Calculated properties

DFT (r2SCAN) gives vacancy-mediated migration of iridium in trigonal W$_2$C (space group P-31m, no. 162) (on W's site, paired with a vacancy of W) (remark: not checked against measurements) a vacancy–solute binding energy, positive for attraction of 0.48 eV.

DFT (r2SCAN) gives vacancy-mediated migration of cobalt in cubic HfC (space group Fm-3m, no. 225) (on Hf's site, paired with a vacancy of Hf) (remark: not checked against measurements) a vacancy–solute binding energy, positive for attraction of 1.60 eV.

PBEsol on r²SCAN geometries gives vacancy-mediated migration of indium in cubic RhAl (space group Pm-3m, no. 221) (on Al's site, paired with a vacancy of Al) (remark: not checked against measurements) a vacancy–solute binding energy, positive for attraction of 0.17 eV.

DFT (r2SCAN) predicts that vacancy-mediated migration of hafnium in orthorhombic TiSi$_2$ (space group Cmcm, no. 63) (on Ti's site, paired with a vacancy of Ti, axes a < c < b) (remark: not checked against measurements) has a vacancy–solute binding energy, positive for attraction of 0.05 eV.

RPBE on r²SCAN geometries predicts that vacancy-mediated migration of platinum in cubic ScAl (space group Pm-3m, no. 221) (on Sc's site, paired with a vacancy of Sc) (remark: not checked against measurements; may not be converged with the cell's size) has a vacancy–solute binding energy, positive for attraction of 0.14 eV.

RPBE on r²SCAN geometries gives vacancy-mediated migration of calcium in hexagonal Re (space group P6$_3$/mmc, no. 194) (on Re's site, paired with a vacancy of Re) (remark: not checked against measurements; may not be converged with the cell's size) a vacancy–solute binding energy, positive for attraction of 1.06 eV.

PBEsol on r²SCAN geometries gives Pt migration by the vacancy mechanism in TaN (space group P-62m) (on Ta's site, paired with a vacancy of Ta) (remark: not checked against measurements; may not be converged with the cell's size) a vacancy–solute binding energy, positive for attraction of -0.02 eV.

RPBE on r²SCAN geometries predicts that Hf migration by the vacancy mechanism in RuTi (space group Pm-3m) (on Ti's site, paired with a vacancy of Ti) (remark: not checked against measurements) has a vacancy–solute binding energy, positive for attraction of 0.10 eV.

DFT (r2SCAN) predicts that Co migration by the vacancy mechanism in ZrSi2 (space group Cmcm) (on Zr's site, paired with a vacancy of Zr, axes c < a < b) (remark: not checked against measurements) has a vacancy–solute binding energy, positive for attraction of 0.76 eV.

DFT (r2SCAN) predicts that vacancy-mediated migration of gallium in hexagonal MoP (space group P-6m2, no. 187) (on Mo's site, paired with a vacancy of Mo) (remark: not checked against measurements; a structure wasn't relaxed in its final electronic state) has a vacancy–solute binding energy, positive for attraction of 0.51 eV.

optB86b-vdW on r²SCAN geometries predicts that vacancy-mediated migration of iron in cubic TiC (space group Fm-3m, no. 225) (on C's site, paired with a vacancy of C) (remark: not checked against measurements) has a vacancy–solute binding energy, positive for attraction of 0.13 eV.

RPBE on r²SCAN geometries predicts that vacancy-mediated migration of rhenium in orthorhombic TiSi (space group Pnma, no. 62) (on Ti's site, paired with a vacancy of Ti, axes b < c < a) (remark: not checked against measurements) has a vacancy–solute binding energy, positive for attraction of 0.41 eV.

RPBE on r²SCAN geometries gives vacancy-mediated migration of cadmium in hexagonal MoC (space group P-6m2, no. 187) (on C's site, paired with a vacancy of C) (remark: not checked against measurements; the host rearranges differently round the pair and the lone vacancy) a vacancy–solute binding energy, positive for attraction of 0.58 eV.

RPBE on r²SCAN geometries gives vacancy-mediated migration of tin in cubic TaC (space group Fm-3m, no. 225) (on C's site, paired with a vacancy of C) (remark: not checked against measurements) a vacancy–solute binding energy, positive for attraction of 0.27 eV.

RPBE on r²SCAN geometries predicts that Sn migration by the vacancy mechanism in ZrC (space group Fm-3m) (on C's site, paired with a vacancy of C) (remark: not checked against measurements) has a vacancy–solute binding energy, positive for attraction of 0.17 eV.

PBEsol on r²SCAN geometries predicts that vacancy-mediated migration of iron in tetragonal Nb$_4$N$_3$ (space group I4/mmm, no. 139) (on Nb's site, paired with a vacancy of Nb) (remark: not checked against measurements) has a vacancy–solute binding energy, positive for attraction of 0.01 eV.

PBEsol on r²SCAN geometries gives vacancy-mediated migration of bismuth in trigonal V$_2$N (space group P-31m, no. 162) (on V's site, paired with a vacancy of V) (remark: not checked against measurements; the host rearranges differently round the pair and the lone vacancy) a vacancy–solute binding energy, positive for attraction of 3.10 eV.

RPBE on r²SCAN geometries gives vacancy-mediated migration of potassium in cubic Mo$_3$Al (space group Pm-3n, no. 223) (on Mo's site, paired with a vacancy of Mo) (remark: not checked against measurements) a vacancy–solute binding energy, positive for attraction of 2.63 eV.

optB86b-vdW on r²SCAN geometries predicts that Os migration by the vacancy mechanism in Mo2C (space group Pbcn) (on Mo's site, paired with a vacancy of Mo, axes a < c < b) (remark: not checked against measurements) has a vacancy–solute binding energy, positive for attraction of 0.33 eV.

RPBE on r²SCAN geometries predicts that Re migration by the vacancy mechanism in TiAl3 (space group I4/mmm) (starting from Re on Al's site and a vacancy of Al, whose lowest pair has Re moved to Ti's site) (remark: not checked against measurements; the host rearranges differently round the pair and the lone vacancy) has a vacancy–solute binding energy, positive for attraction of 0.69 eV.

DFT (r2SCAN) gives vacancy-mediated migration of zinc in tetragonal IrO$_2$ (space group P4$_2$/mnm, no. 136) (on Ir's site, paired with a vacancy of Ir) (remark: not checked against measurements; a structure wasn't relaxed in its final electronic state) a vacancy–solute binding energy, positive for attraction of 0.02 eV.

DFT (r2SCAN) predicts that vacancy-mediated migration of beryllium in hexagonal ZrB$_2$ (space group P6/mmm, no. 191) (on Zr's site, paired with a vacancy of Zr) (remark: not checked against measurements; may not be converged with the cell's size) has a vacancy–solute binding energy, positive for attraction of 0.16 eV.

optB86b-vdW on r²SCAN geometries predicts that vacancy-mediated migration of zirconium in cubic Al$_3$Sc (space group Pm-3m, no. 221) (starting from Zr on Al's site and a vacancy of Al, whose lowest pair has Zr moved to Sc's site) (remark: not checked against measurements; the host rearranges differently round the pair and the lone vacancy) has a vacancy–solute binding energy, positive for attraction of 0.53 eV.

PBEsol on r²SCAN geometries gives vacancy-mediated migration of niobium in orthorhombic IrSi (space group Pnma, no. 62) (on Ir's site, paired with a vacancy of Ir, axes b < a < c) (remark: not checked against measurements) a vacancy–solute binding energy, positive for attraction of 0.21 eV.